Calculated properties

## Sc5CN4(001) (I4/m), 4.5 Å thin film
TM results
DOS within ~0.2 eV of EF: 0.413 states/eV per atom

## MgY2Al (P4/mmm), Sn_Al, 1 out of 8
PET-OMAD-S (machine-learned potential) results
substitution energy: -0.89 eV

## Pb4Sn3S6Se (Cm), Au substituting for Pb (site 1 of 4), 1 in 12
r2SCAN+rVV10 results
remark: doubtful
substitution energy: 1.72 eV

## ZrTiPt2Si2(010) (Pmc21), 22.3 Å thin film
r2SCAN+SOC results
DOS within ~0.2 eV of EF: 0.427 states/eV per atom

## Ti5NbC2N4 (P3m1), V_N^{0} (site 4 of 4), relative to the pure elements, supercell of 48 atoms
PET-OMat-S (machine-learned potential) results
ΔEf: 2.65 eV

## Mg3NiIn3Ge2 (P31m)
r2SCAN+rVV10 results
DOS within ~0.4 eV of EF: 0.251 states/eV per atom

## HAlSO5 (C2/c), neutral H interstitial, 32-atom cell, from the pure elements
BLYP results
remark: doubtful: it includes the strain energy of another functional's geometry
ΔEf: 4.53 eV

## AuCuSn2 (P-3m1), (10-10) surface, 7.3 Å film
HSEsol results
DOS within ~0.2 eV of EF: 0.435 states/eV per atom

## ordered MgS0.5Te0.5 (R3m), V_S^{0}, cell size N_atoms = 64
r2SCAN50 results
computed largest spacing between adjacent energy levels near the Fermi level: 4.019 eV
computed energy gap between occupied and unoccupied states: 4.019 eV

## Cd2GeAs4 (Pnma), Mn_Cd, 1 out of 8
PBEsol+SOC results
remark: doubtful: the moment doesn't fit the electron count, so bands are partly filled on this k-mesh
net magnetic moment of the simulation cell (spin only): 4.885 Bohr magnetons
max. atomic spin moment ms: 4.079 Bohr magnetons
largest orbital moment magnitude on any atom: 0.009 Bohr magnetons

## scheelite-type lutetium orthovanadate
WC results
remark: doubtful: it includes the strain energy of another functional's geometry
ΔEf: -3.11 eV per atom

## KNbO3 (potassium niobate) (Pm), La_Nb, 1 out of 6
r2SCAN+D3(BJ) results
net magnetic moment of the simulation cell (spin only): 2 Bohr magnetons
max. atomic spin moment ms: 0.751 Bohr magnetons

## Ca2RuIrSn4 (Pm)
PBEsol results
computed Eg: 0.00 eV

## CaLaIrCu (Amm2), (110) surface, 8.6 Å film
r2SCAN+SOC results
remark: doubtful: it includes the strain energy of another functional's geometry
specific surface energy: 0.90 J m-2

## Hf2FeCu(110) (Fm-3m), 6.7 Å thin film
PBEsol results
DOS within ~0.2 eV of EF: 0.777 states/eV per atom
max. atomic spin moment ms: 0.000 Bohr magnetons

## NiAu2In (P4/mmm)
LDA results
DOS within ~0.4 eV of EF: 0.477 states/eV per atom

## Y4PtIn3, (110)-oriented slab, thickness ≈ 10 Å, indices referred to the ordered cell, Sc substituted for the outermost Y
PBEsol results
work function Φ: 3.80 eV

## LiTiFePt (F-43m)
PET-OMat-S (machine-learned potential) results
lowest ω_opt(Γ) (< 0 if imaginary): 149.1 1/cm

## Ag3AsS4 (Pmn21), (100) surface, 11.6 Å film
LDA results
E_vac − E_CBM: 4.87 eV

## Mn2MoWPt2Ni2 (Fmmm)
PET-OMat-S (machine-learned potential) results
bulk elastic modulus: 189 GPa

## β-tungsten monoboride
PBEsol results
DOS within ~0.4 eV of EF: 0.379 states/eV per atom

## FeIr2Rh (Pmm2), (110) surface, 8.7 Å film
MACE-MPA-0 (machine-learned potential) results
remark: not the ground state
specific surface energy: 2.18 J m-2

## LaScSe2, (11-20)-oriented slab, thickness ≈ 12 Å, indices referred to the ordered cell, Lu substituted for the outermost La
MGGAC results
work function Φ: 2.96 eV

## MnPd4(001) (I4/m), 3.9 Å thin film
HSE06 results
remark: not the ground state; doubtful: it includes the strain energy of another functional's geometry
specific surface energy: 1.50 J m-2